Calculated properties

Calculations on the reaction Si-CH3 + NH3 → Si-NH2 + CH4 of one molecule with one Si-CH3 bond in Si27C18O45H54 model of porous organosilicate glass (SiCOH) with two methyls for every three silicon atoms (pre-reactive complex, single site picked for low TS energy, d(Si–C) = 1.84 Å, attacked Si coordination 3 O + 1 C, leaving C coordination 3 H + 1 Si, angles to the bond at C = 109°, 112°, 112°) with r2SCAN+rVV10 (remark: the glass is a bond-switching model) yield a net Bader charge of the silicon atom under attack of 3.15 e, a Bader charge q(C) of the leaving atom of -0.77 e, a q_Bader(N of the molecule) of -1.20 e and a Bader effective charge of the H atom that undergoes transfer of 0.41 e.